DFT results

reaction CuCl* → Cu* + Cl* on Al-terminated θ-CuAl2(001) precovered with 15.7 Al per nm², slab area 1.46 × 10⁻¹⁴ cm² per cell by optB88-vdW//rev-vdW-DF2 (remark: this method puts whole depositions too far uphill; the surface itself rearranges; an adsorbed state may be short-lived; it may split as it lands) → reaction energy (each species adsorbed separately) -0.39 eV
reaction Ru(Cp)* + O* → Ru* + cyclo[CH(O)CHCHCHCH]* on Ru(0001) by r2SCAN+rVV10//rev-vdW-DF2 (remark: the same calculation in rev-vdW-DF2 missed its lab check; the saddle is only one stage's, and another may be higher; DFT didn't follow the whole path) → activation barrier from the separately adsorbed reactants 2.55 eV